First-principles data

BEEF-vdW on rev-vdW-DF2 geometries gives an ordered monolayer of the alkyne C20H38 (R-C≡CH → RCC* + ½ H2, R = octadecyl) on bare Rh(111) substrate (4.6 molecules per nm², 2 per cell) (remark: this kind of calculation missed its lab check; such changes were mostly too negative) a change in work function on coating of -1.28 eV.
r²SCAN+rVV10 on rev-vdW-DF2 geometries predicts that an ordered monolayer of the phosphonic acid C6H2F5O3P (R-PO(OH)2 → RPO3H* + H*, R = pentafluorophenyl, H* on a surface anion) on uncoated AlN(10-10) substrate (4.32 molecules per nm², 2 per cell) (remark: this kind of calculation missed its lab check; such changes were mostly too negative; protons moved, so the layer isn't quite the equation's product; the molecules pull a cation off the surface, and may etch it) has a change in work function on coating (the step in the vacuum level, with no band bending) of 0.86 eV.
rev-vdW-DF2 gives an ordered monolayer of the carboxylic acid C12H24O2 (R-COOH → RCOO* + H*, R = undecyl, H* on a surface anion) on bare rutile TiO2(110) (2.61 molecules per nm², 1 per cell) (remark: this kind of calculation missed its lab check; sensitive to the slab's thickness; such changes were mostly too negative) a change in work function on coating (the step in the vacuum level, with no band bending) of -1.47 eV.
optB88-vdW on rev-vdW-DF2 geometries predicts that an ordered monolayer of the amine C18H39N (R-NH2 → RNH2*, R = octadecyl) on bare Ag(111) substrate (3.97 molecules per nm², 2 per cell) (remark: this kind of calculation missed its lab check; such changes were mostly too negative; noisy by about 0.05 eV; not every molecule is bonded to the surface) has a change in work function on coating of -1.55 eV.